Calculated properties

- La3Ni8Ag (space group R3m): r2SCAN meta-GGA elastic constant C11 173 GPa, elastic constant C12 96.5 GPa, elastic constant C13 83.5 GPa, elastic constant C33 176 GPa, elastic constant C44 31.6 GPa, elastic constant C14 -5.8 GPa
- Ba4Sr2Au (space group C2/m): r2SCAN meta-GGA elastic constant C46 -0.2 GPa
- orthorhombic KBeP3O9 (space group P212121, No. 19): r2SCAN meta-GGA elastic constant C44 29.1 GPa, elastic constant C55 32.3 GPa, elastic constant C66 38.7 GPa
- tetragonal FeAuO4 (space group I41md, No. 109): r2SCAN+U elastic constant C11 384 GPa, elastic constant C12 44.2 GPa, elastic constant C13 154 GPa, elastic constant C33 399 GPa, elastic constant C44 96.1 GPa, elastic constant C66 22.4 GPa